Computed values

Co3Al3Si (R-3m), Bi substituting for Si, 1 in 4
functional: HSE06
density of electronic states g(E) within roughly 0.4 eV on either side of the Fermi level: 0.254 states/eV per atom
spin polarization near E_F: 16.42 %
maximum atom-resolved spin moment: 0.910 μ_B

La5Co2Te (Fmmm)
functional: M11-L
density of electronic states g(E) within roughly 0.4 eV on either side of the Fermi level: 1.011 states/eV per atom

Y5C (R-3m), neutral vacancy on the C sublattice, 24-atom simulation cell
functional: HSE06
density of electronic states g(E) within roughly 0.4 eV on either side of the Fermi level: 1.064 states/eV per atom

ScGe2 (C2/c), neutral vacancy on the Ge sublattice (site 2 of 3), 48-atom simulation cell
functional: HSE06
density of electronic states g(E) within roughly 0.4 eV on either side of the Fermi level: 0.351 states/eV per atom

BaRh2Zn2 (I4/mmm), neutral Rh self-interstitial, 25-atom simulation cell
functional: PBEsol
density of electronic states g(E) within roughly 0.4 eV on either side of the Fermi level: 0.557 states/eV per atom

In4Ga2As3Sb3 (Pm)
functional: HSE12s
density of electronic states g(E) within roughly 0.4 eV on either side of the Fermi level: 0.039 states/eV per atom

LaRuIn (P31m), neutral In on the Ru site (next to 6 In and 3 La), 27-atom simulation cell
functional: PBEsol
density of electronic states g(E) within roughly 0.4 eV on either side of the Fermi level: 0.702 states/eV per atom

PtNiCu6 (C2/m), neutral Ni on the Pt site, 32-atom simulation cell
functional: r2SCAN
density of electronic states g(E) within roughly 0.4 eV on either side of the Fermi level: 0.533 states/eV per atom

L12-ordered CoPt3, Ga substituting for Pt, 16.7% Ga substitution
functional: r2SCAN
density of electronic states g(E) within roughly 0.4 eV on either side of the Fermi level: 0.946 states/eV per atom
spin polarization near E_F: -55.06 %
net spin magnetization integrated over the cell: 5.322 μ_B
maximum atom-resolved spin moment: 2.091 μ_B

Si5C (P-3m1)
functional: HSEsol
density of electronic states g(E) within roughly 0.4 eV on either side of the Fermi level: 0.035 states/eV per atom

Sc3ZrSn2 (P-4m2), Nb substituting for Zr, 1-in-4 replacement
functional: r²SCAN+D3(BJ)-ATM
density of electronic states g(E) within roughly 0.4 eV on either side of the Fermi level: 0.713 states/eV per atom

MgRuCoSi (F-43m)
functional: LDA
density of electronic states g(E) within roughly 0.4 eV on either side of the Fermi level: 0.651 states/eV per atom